Computed values

Cu2SnHfO4 (Cm, No. 8) by rev-vdW-DF2 => average nearest-neighbor distance at the 2-coordinate Hf site 1.993 Å